Simulation summary

| Crystal | System | Functional | Remark | E_seg at the most stable site vs. the same site type in bulk CoSi2 (negative if bound) [eV] |
|---|---|---|---|---|
| copper substituting for Si at the Σ3 (112)[1-10] symmetric tilt grain boundary in fluorite CoSi2 | solute coverage 0.96 atoms/nm² | DFT (PBEsol) | not checked against measurements | -1.13 |